Computed values

1. Al2 Ga2 N7 Sc3 [R3m]: DFT-PBEsol conduction-band effective mass 0.38 m₀
2. rock-salt CaO, (110) in-plane biaxial strain of -2.4%: rVV10 conduction-band effective mass 0.56 m₀ [lab value: unstrained CaO (phase not stated): electron mass 0.68 m_e (700 to 800 K, polaron, Hall mobility)]